First-principles data

With HSEsol, we obtain for ZrSiO4 (Pmc21) a calculated lowest direct band-gap energy E_dir of 6.440 eV. With LDA, we obtain for a sheet of GaSe a calculated lowest direct band-gap energy E_dir of 2.287 eV. With r2SCAN0, we obtain for SnPbLa2O6 (R-3) (on the lattice of La2PbTiO6) a calculated lowest direct band-gap energy E_dir of 4.483 eV. With LDA, we obtain for SbF3 (Fm-3m) a calculated lowest direct band-gap energy E_dir of 3.465 eV. Calculations on α-GeTe (-1.5% biaxial strain in the (0001) plane) with PBE yield a calculated lowest direct band-gap energy E_dir of 0.442 eV. Calculations on AlLiTe2 (R3m) with r2SCANh yield a calculated lowest direct band-gap energy E_dir of 1.357 eV. With WC, we obtain for SnSi4 (R3m) (+1.5% biaxial strain in the (0001) plane) (remark: doubtful: the gap is so narrow that the bands may be crossed or inverted) a calculated lowest direct band-gap energy E_dir of 0.149 eV. With r2SCAN, we obtain for tetragonal TiBaO3 (P4mm) (-1.2% uniaxial strain along [001]) a calculated lowest direct band-gap energy E_dir of 2.656 eV. Measurements on unstrained TiBaO3 (tetragonal, P4mm) find a smallest direct gap of 3.13 eV (single crystal, 298 K, from k^2 extrapolation, optical absorption edge). With GLLB-SC, we obtain for ordered Li2Si0.5Ge0.5O3 (Cm) a calculated lowest direct band-gap energy E_dir of 7.638 eV. With r2SCAN, we obtain for SnOS (P213) (+2% uniaxial strain along [110]) a calculated lowest direct band-gap energy E_dir of 0.521 eV. With HSE06@PBE, we obtain for Zr2InAuO6 (Pmm2) a calculated lowest direct band-gap energy E_dir of 2.223 eV. Calculations on Zn3SSe2 (I-4m2) with PBE0@PBE yield a calculated lowest direct band-gap energy E_dir of 3.339 eV.